First-principles data

Within SCAN+rVV10, rhombohedral Ag$_3$Cu$_4$ [No. 146] is found to have a near-Fermi-level density of states (DOS, window half-width ≈ 0.4 eV) of 0.273 states/eV per atom.